When interstitial cobalt in m-HfO₂ (total spin moment of 0 μB in the -1 charge state and 1 μB in the -2 charge state) is calculated with DD-r²SCAN (remark: one charge is never the lowest (negative U); one vibration describes it poorly; such values missed their lab check), the electron–phonon coupling strength (Huang–Rhys factor) in charge state -1, from the geometry of charge state -2 is 54, the effective phonon energy at charge -1, -1/-2 configuration coordinate is 35 meV and the effective phonon energy at charge -2, -1/-2 configuration coordinate is 25 meV.

When arsenic replacing silicon next to interstitial hydrogen in low quartz (SiO₂) (total spin moment of 0 μB in the 0 charge state and 1 μB in the -1 charge state) is calculated with HSE06 hybrid DFT (remark: it has rearranged away from the named sites; one charge is never the lowest (negative U); one vibration describes it poorly; such values missed their lab check), the electron–phonon coupling strength (Huang–Rhys factor) in charge state 0, from the geometry of charge state -1 is 92, the effective phonon energy at charge 0, 0/-1 configuration coordinate is 27 meV, the effective phonon energy at charge -1, 0/-1 configuration coordinate is 27 meV and the emission linewidth at 0 K for hole capture by the -1 charge state is 0.58 eV.